Computed values

Q: What does DD-r²SCAN give for the v_As–O_As center in GaAs (N↑ − N↓ equivalent to 0 μB at q = 0 and 1 μB at q = -1) (remark: one charge is never the lowest (negative U); the same atoms are lower as another defect; from an extrapolated curve; such barriers missed their lab check, and real ones can be far lower)?
A: The classical hole trapping barrier from configuration-coordinate potential energy curves, defect charge -1 before capture is 0.58 eV.

Q: What does r²SCAN give for GaSb (F-43m) with Cd on 1.56% of the Ga sites (2.7×10²⁰ cm⁻³) (periodic array of neutral dopants, at the undoped r2SCAN+rVV10 lattice)?
A: The direction-averaged linear strain of the lattice at zero stress is 0.077 % and the ratio of linear lattice strain to dopant concentration, ε/N is 2.82 Å^3.

Q: What does rev-vdW-DF2 give for CH₃CH(CH₂)CH₃ group transfer from adsorbed Al(CH₃CH(CH₂)CH₃)F₂ to the Al-terminated NiAl(100) surface leaving adsorbed AlF₂ (remark: this method puts whole depositions too far uphill)?
A: The ΔrE for separately adsorbed species is 0.07 eV.

Task: estimate the TASK result for boron in place of silicon close to where SiO₂ meets the polar surfaces of the 4H polytype of SiC (3.7 Å from the SiO₂/4H-SiC(0001) Si-face interface (interface 1), on the 4H-SiC side) (remark: one site in one model; the same calculation in HSE06 missed its lab check).
Answer: (0/-1) charge transition level above the VBM of 4H-SiC 0.13 eV

Task: estimate the r²SCAN+rVV10 result for a gain peak (mostly the antisymmetric B-H stretch of BH2 bonded to B) in the infrared difference spectrum (after less before, reacting groups only, field normal to the surface, 20 cm-1 line width) of the step Si-H* + B2H6 → Si-B2H5* + H2 on H/Si(100)-(2×1) at 1 ML coverage (one H on each dimerized Si) (1.2 nm² surface cell) (remark: the product may have lower forms).
Answer: ω_harm 2674 cm-1

Task: estimate the r²SCAN on HSE06 geometries result for Moᵢ in GaN (charge +2, spin 1, about Cs symmetry, nucleus: Mo with 6 N at 2.08 to 2.43 Å and 5 Ga at 2.31 to 2.69 Å, part of the defect and with the most spin).
Answer: Voronoi spin population of the atom 1.444 electrons

Task: estimate the rev-vdW-DF2 on r²SCAN+rVV10 geometries result for the reaction Si-O + CH3OH → Si-OCH3 + H-O of one molecule with one Si-O bond in amorphous silicon oxycarbide with 9% C and no H (modelled as Si42C10O64) (at one 1.67 Å bond picked for a low transition state, with the attacked Si bonded to 4 O, and the leaving O to 2 Si at an angle of 158° to the bond) (remark: the same calculation in r2SCAN+rVV10 missed its lab check on reaction energies; the glass is a bond-switching model).
Answer: E(product) − E(empty glass) − E(free molecule) -1.07 eV

Q: What does HISS give for a Si dangling bond (backed by two Si and one Ge) with B in place of the Si near the interface of SiO2 on Si0.5Ge0.5(001) strained to Si (located in Si₀.₅Ge₀.₅, interface 2 at a distance of 0.8 Å) (remark: one site in one model; shallow levels aren't counted)?
A: The stable charge state q at EF = EV (Si₀.₅Ge₀.₅) is 0.00 e and the favored charge state under n-type-limit conditions, EF = EC of Si₀.₅Ge₀.₅ is -1 e.

Q: What does r²SCAN+rVV10 give for a 3-atom Sb cluster on Ru(0001), with a quarter layer of O in hcp hollows (2×2) (lowest form found, unreacted with the surface) (remark: this method missed its lab check; the slab's magnetism may be an artefact)?
A: The island binding energy per atom with respect to well-separated adatoms (> 0 if bound) is -0.05 eV and the binding energy per atom relative to free atoms (positive = bound) is 4.08 eV.

Task: estimate the r²SCAN with HSE06 band edges result for Ge_As in Al₃InAs₄ (P4̄3m, no. 215) (ordered alloy, at the chemical-potential limit that minimizes the defect formation energy, μ_Ge = 0 eV and μ_As = -0.78 eV referenced to the elements) (remark: not converged with the cell's size; not checked against measurements).
Answer: charge-state +1 formation energy (EF at the VB maximum) 1.29 eV

Task: estimate the r²SCAN result for cleavage on the (10-10) plane of SiC (P6₃mc, no. 186) (wurtzite-type, cleavage plane between layers spaced 1.77 Å apart, exposing silicon and carbon on each face).
Answer: cohesive stress at a rigid separation of 1.05 Å 38.8 GPa, cohesive stress at a rigid separation of 1.4 Å 21.2 GPa, cohesive stress at a rigid separation of 1.9 Å 7.00 GPa, cohesive stress at a rigid separation of 2.6 Å 1.99 GPa and cohesive stress at a rigid separation of 3.6 Å 0.49 GPa

Q: What does r²SCAN give for a Zn atom (bonded to 4 O; 3.46 Å from the defect) at an O vacancy (charge 0; the missing O was bonded to 1 Ga and 2 Zn; nearest metals Zn at 1.3 Å, Ga at 1.6 Å, Zn at 2.2 Å, Zn at 3.4 Å and Ga at 3.4 Å) in non-crystalline Ga-Zn oxide of metal composition Ga:Zn = 1:2 (remark: such values missed their lab check; a learned potential made the glass)?
A: The C_Q (e²qQ/h) of ⁶⁷Zn is 23.1 MHz and the EFG tensor asymmetry is 0.65.

Task: estimate the detailed balance with unit sticking on RPBE//rev-vdW-DF2 result for Al(CH3)Cl2 adsorbed on Co(0001) (remark: the same calculation in rev-vdW-DF2 missed its lab check on binding energies; a bond is so stretched that an adsorbate may be little more than its pieces; some starts fell apart, so it may be short-lived).
Answer: log10(kd/s⁻¹) for desorption at 200 °C 11.9, log10(kd/s⁻¹) for desorption at 300 °C 12.6 and log10(kd/s⁻¹) for desorption at 400 °C 13.1

Q: What does r²SCAN give for a Ga atom (bonded to 4 O; 3.76 Å from the defect) at two interstitial H from a split H2 (charge 0; as one H on metal and a hydroxyl; the metals nearest to either H are Zn at 1.9 Å, In at 1.9 Å, Ga at 2.4 Å, In at 2.5 Å and Zn at 3.2 Å) in low-density a-InGaZnO₄ (ρ = 4.75 g/cm³) (remark: such values missed their lab check; a learned potential made the glass; the sign means little, as η is near 1)?
A: The gallium-71 quadrupolar coupling C_Q is -15.5 MHz and the EFG tensor asymmetry is 0.95.

Task: estimate the transition-state theory on rev-vdW-DF2 on r²SCAN+rVV10 geometries result for one fluorine atom on suspended defect-free graphene (remark: not checked against measurements; bonds of the sheet break open; the atom probably desorbs more easily than it passes; rough, by a factor of ten or more; no tunnelling).
Answer: log10 of the rate constant in s⁻¹ for crossing the barrier through the sheet from the landing site at 25 °C -141.5 and log10 of the rate constant in s⁻¹ for crossing the barrier through the sheet from the landing site at 400 °C -55.7

Q: What does r²SCAN+rVV10 give for Zn_6 cluster on the clean TiN(100) surface (unreacted on the surface) (remark: this method missed its lab check; a larger cell may hold a lower, longer shape)?
A: The relative energy of the upright or heaped isomer with respect to the flat-lying isomer is 0.38 eV.

Task: estimate the TASK result for zinc on the hafnium site near the interface of a-HfO₂ on a-In₃GaZn₂O₈ (d = 5.4 Å from interface 1 into a-HfO₂, local coordination 6 × O) (remark: one site in one model; a metastable level in HSE06; involves a charge at which the stack's own anions bond to each other; the same calculation in HSE06 missed its lab check).
Answer: thermodynamic transition level ε(0/-1) relative to the valence band maximum of amorphous In₃GaZn₂O₈ 0.44 eV

Q: What does LAK on r²SCAN geometries give for a Zn atom (bonded to 4 O at 1.94 to 2.17 Å) in amorphous mixed oxide of indium, gallium and zinc in the atomic proportions 1:4:1 (pristine, quenched model 4) (remark: such values missed their lab check; a learned potential made the glass)?
A: The C_Q (e²qQ/h) of ⁶⁷Zn is 21.2 MHz.

Task: estimate the LAK on r²SCAN geometries result for an O atom (bonded to 3 Ga; 3.14 Å from the defect) at interstitial H (charge +1; as a hydroxyl; nearest metals Ga at 2.3 Å, Ga at 2.5 Å, Ga at 2.6 Å, Ga at 2.7 Å and Ga at 2.9 Å) in amorphous In-Ga oxide (In:Ga = 1:5) (remark: such values missed their lab check; a learned potential made the glass).
Answer: ¹⁷O C_Q 4.68 MHz

Q: What does r²SCAN give for Zr_Ga-doped α-Ga₂O₃ (R-3c) at 6.25% Ga-site occupancy (2.6×10^21 cm^-3) (neutral dopants on a regular lattice, r2SCAN cell of the dopant-free crystal, SOC off) (remark: the same calculation in HSE06 missed its lab check; the mass is rough, as the band is strongly mixed)?
A: The optical effective mass of electrons m*_opt is 0.792 m_e and the ħω_p is 2.12 eV.

Task: estimate the r²SCAN result for Mg diffusing by the vacancy mechanism in AlIr (Pm3̄m, no. 221) (on the Al sublattice, in a pair with one Al vacancy).
Answer: QTAIM (Bader) net atomic charge of Mg at the saddle point 1.58 e, m_Mg at the TS 0 μ_B, saddle-point relaxation volume 1.5 Å^3 and nearest magnesium-iridium distance at the transition state 2.37 Å

Q: What does rev-vdW-DF2 give for CH₃CH₂CH₂N(CH₃)CH₃* → CH₃CHCH₂N(CH₃)CH₃* + H* on Al/Cu-terminated θ-CuAl₂(101)?
A: The d(C–H) at the transition state for the bond being cleaved is 1.61 Å, the magnitude of the TS imaginary frequency with the slab atoms held fixed is 889 cm-1, the net Bader charge of the adsorbate at the transition state is -0.59 e and the ZPE(TS) − ZPE(reactant state) is -0.18 eV.

Task: estimate the r²SCAN+rVV10 result for tetragonal Hf₀.₅Zr₀.₅O₂:La,Mo (P42/nmc, 12.5% La and 6.25% Mo relative to all cations) (fully relaxed, single Hf₁₃Zr₁₃La₄Mo₂O₆₄ SQS) (remark: this method missed its lab check; the tetragonal cell is distorted, and is tetragonal only on average).
Answer: one third of the trace of the static dielectric tensor at fixed strain 37.7, lowest eigenvalue of the clamped static dielectric tensor 22.7, middle eigenvalue of the static dielectric tensor at fixed strain 38.2 and largest principal static relative permittivity ε^S 52.0

Q: What does optB86b-vdW on r²SCAN geometries give for Mg hopping between interstitial positions in AlTi₂C (P6₃/mmc, no. 194) (remark: not checked against measurements)?
A: The migration energy in the (001) plane is 0.19 eV, the upper bound on the 3D migration barrier is 7.19 eV and the formation energy of the highest transition state for Mg migration, referenced to bulk Mg is 2.07 eV.

Task: estimate the PBEsol ΔSCF on r²SCAN geometries result for the Y_Al–La_Al center in alpha-Al₂O₃ (charge 0, atom: Y with 10 O at 2.04 to 3.06 Å, part of the defect) (remark: such values missed their lab check, which had only other elements).
Answer: Y 3d core-level binding energy shift relative to substitutional Y on the Al site in charge state 0 0.07 eV

Q: What does RPBE//rev-vdW-DF2 give for the reaction Sc(N(CH3)2)3* → Sc(N(CH3)2)2* + N(CH3)2* on Al/Sc-terminated Al3Sc(111) precovered with 6.9 CH3 per nm² (supercell area of 2.03 nm²) (remark: getting through the layer probably has a higher barrier)?
A: The saddle-point energy with respect to the gaseous reactant is 2.54 eV.

Task: estimate the HSE06-D3(BJ)//r²SCAN+rVV10 result for the etch step (*N)2(*NH)SiF + HF(g) → (*N)(*NH)SiF2 + *NH (HF breaking the Si-N back bond (to *N), with a neighbouring group of the surface as the proton's relay) on non-crystalline Si₃N₄ with surface concentrations [NH₂] = 4.3 nm⁻² and [NH] = 4.3 nm⁻² (1.16 nm² slab cell, reaction at the Si with starting bonds of 1.61 Å to F and 1.70, 1.78 and 1.82 Å to N, of which the 1.82 Å one is cleaved) (remark: its edge-sharing tetrahedra may be unusually reactive; one patch of a glass that a learned potential made; one site of one small amorphous model; the surface is metastable, as it has a lower form).
Answer: calculated energy gap Eg of the thin slab with its surface states after reaction, before product desorption 4.77 eV

Q: What does r²SCAN-D4//ωB97X-D3(BJ) give for an intermediate in the gas-phase ligand-exchange reaction TaBr₅ + BCl₃ → TaBr₄Cl + BBrCl₂ (spin singlet, original and newly formed bonds coexisting) (remark: not checked against measurements)?
A: The H(298 K) − ΣH(free reactants, 298 K) is 8.8 kJ/mol.

Task: estimate the GGA-PBEsol result for the band of the Hf-O stretch of O bonded to Hf (one mode per cell) at the reacting site after the step O-HfCl3* + O → O-HfOCl2* + Cl (earlier: HfCl4 binds at O-H and loses Cl as HCl) on SiO₂(101) (α-cristobalite, 4.9 single silanols/nm²) (1.6 nm² surface cell) (remark: not checked against measurements; the product may have lower forms).
Answer: integrated IR absorption intensity per cell, polarised along the surface normal 8.9 km/mol

Q: What does G0W0@ωB97X-D3(BJ)//ωB97X-D3(BJ) give for gaseous In(OH) (name: hydroxoindium) (remark: not checked against measurements)?
A: The vertical ionization energy from occupied level 2 (counted from the HOMO, degenerate levels as one) is 10.4 eV, the vertical ionization energy from occupied level 3 (counted from the HOMO, degenerate levels as one) is 11.6 eV, the vertical ionization energy from occupied level 4 (counted from the HOMO, degenerate levels as one) is 15.3 eV, the vertical ionization energy from occupied level 5 (counted from the HOMO, degenerate levels as one) is 24.2 eV, the vertical ionization energy from occupied level 6 (counted from the HOMO, degenerate levels as one) is 24.6 eV and the vertical ionization energy from occupied level 7 (counted from the HOMO, degenerate levels as one) is 29.0 eV.

Task: estimate the r²SCAN result for the recoil ejection of HfBr from the surface of reconstructed clean monoclinic HfO₂(001) in which each replaced O then gave way to 2 Br, at 2.8 per nm² (kick away from the surface along its normal, on HfBr as a whole, 3 Hf-O and 1 Hf-Br anchoring bonds, Hf 2.47 Å below the topmost atom, 1.06 nm² cell, 0 K) (remark: on a coarse k-mesh that may miss the band edges).
Answer: calculated VBM–CBM gap of the slab before the recoil kick 3.97 eV

Q: What does r²SCAN give for the v_Zn–Si_Zn center in ZnO (charge 0, C1 symmetry, atom: the defect's Si, with 4 O as neighbours) (remark: further local modes may be missing)?
A: The largest wavenumber from the one-atom partial Hessian (rest of the lattice frozen) is 672 cm-1, the second-highest vibrational wavenumber from the single-atom partial Hessian (all other atoms frozen) is 605 cm-1 and the single-atom vibrational frequency in the softest direction with all other atoms frozen is 590 cm-1.